Computed values

CsRbCoH5 (P21/m, monoclinic)
functional: DFT-r2SCAN
formation energy from the elements: -0.20 eV atom⁻¹

SrSnP2S6 (P21, monoclinic)
functional: r2SCAN+rVV10
formation energy from the elements: -0.88 eV atom⁻¹

Li3Bi3Se2S4 (C2/m, monoclinic)
functional: r2SCAN+rVV10
formation energy from the elements: -0.84 eV atom⁻¹

LaCF (C2/m, monoclinic)
functional: DFT-r2SCAN
formation energy from the elements: -2.22 eV atom⁻¹

Ti(SeO3)2 (P-3, trigonal)
functional: r2SCAN+rVV10
formation energy from the elements: -1.63 eV atom⁻¹

MgZnSi2O6 (C2/c, monoclinic)
functional: DFT-r2SCAN
formation energy from the elements: -2.77 eV atom⁻¹

Tm2Hg4Cd2Zn (C2/m, monoclinic)
functional: DFT-r2SCAN
formation energy from the elements: -0.28 eV atom⁻¹

NiAs-type TiSe
functional: DFT-r2SCAN
formation energy from the elements: -1.25 eV atom⁻¹
experimental value: TiSe (phase not stated): formation enthalpy -222 kJ/mol, or -1.15 eV/atom (298.15 K, provisional value, uncertainty 42 kJ/mol, phase homogeneity range uncertain, calorimetry)